First-principles data

Task: estimate the HSE06+D3(BJ) result for a freestanding sheet of Sn<sub>4</sub>SSe<sub>7</sub> in Cm, #8 (N = 2 layers).
Answer: calculated direct band gap 1.511 eV and hole effective mass (harmonic mean over directions) 0.333 m_0

Task: estimate the GW (G0W0@r2SCAN) result for InGa<sub>3</sub>Te<sub>2</sub>Se<sub>2</sub> in Cm, #8.
Answer: calculated direct band gap 1.133 eV

Task: estimate the HISS+SOC result for the (10-10) surface of Ba3Se2Po in P-3m1 (4.1 Å film).
Answer: calculated direct band gap 1.941 eV

Q: What does HSE06 give for a (11-20) slab of CuGePSe in R3m, #160 (film thickness 13.4 Å) (remark: doubtful)?
A: The calculated direct band gap is 0.579 eV.